1. Ba<sub>3</sub>Al<sub>2</sub>O<sub>6</sub> (barium aluminum oxide) (I4/mmm, no. 139): DFT-PBEsol (remark: doubtful) electron effective mass 1.06 m0
2. ordered Hg<sub>0.2</sub>Zn<sub>0.8</sub>Se<sub>0.2</sub>Te<sub>0.8</sub> (Cm, no. 8): DFT-r2SCAN electron effective mass 0.09 m0
3. Al<sub>4</sub>In<sub>2</sub>As<sub>3</sub>P<sub>3</sub> (P3m1, no. 156): DFT (LDA) electron effective mass 0.34 m0
4. C<sub>10</sub>H<sub>6</sub>Cl<sub>2</sub>N<sub>2</sub>S<sub>2</sub> (P-1, no. 2), 2 GPa: PBEsol+D3(BJ) electron effective mass 0.87 m0
5. Mg<sub>2</sub>BaP<sub>2</sub>O<sub>8</sub> (P-3, no. 147), -1% equibiaxial strain in (0001): rSCAN electron effective mass 0.52 m0
6. TlZnN<sub>3</sub>O<sub>6</sub> (R3, no. 146), keeping the CdTlN<sub>3</sub>O<sub>6</sub> lattice: DFT-HSE06 (remark: doubtful) electron effective mass 3.30 m0
7. Al6MoO12 (R-3): DFT-r2SCAN (remark: doubtful) electron effective mass 6.66 m0
8. Al5GaInN7 (R3m): DFT-PBEsol electron effective mass 0.31 m0
9. ordered LiMg<sub>0.5</sub>Cd<sub>0.5</sub>N (R3m, no. 160): HSEsol electron effective mass 0.18 m0
10. BiI6InK2 (R3): DFT-HSE06 electron effective mass 0.38 m0
11. Sb<sub>2</sub>SSe<sub>2</sub> (Cc, no. 9): DFT-HSE06 electron effective mass 0.36 m0
12. C<sub>12</sub>H<sub>6</sub>N<sub>2</sub>O<sub>2</sub>S<sub>2</sub> (P2<sub>1</sub>/c, no. 14), 6 GPa: rVV10 (remark: doubtful) electron effective mass 1.40 m0
13. C<sub>4</sub>Br<sub>2</sub>F<sub>6</sub>Te (C2/c, no. 15), 6 GPa: r²SCAN+D3(BJ) electron effective mass 2.33 m0
14. YAgS<sub>2</sub> (yttrium silver sulfide) (C2/m, no. 12): DFT (LDA) electron effective mass 0.84 m0
15. NiCdC<sub>2</sub>O<sub>6</sub> (R-3, no. 148): DFT-r2SCAN (remark: doubtful) electron effective mass 6.62 m0
16. Sn<sub>3</sub>TiS<sub>7</sub>Se (R3m, no. 160), uniaxially strained by -1% along [0001]: WC electron effective mass 0.66 m0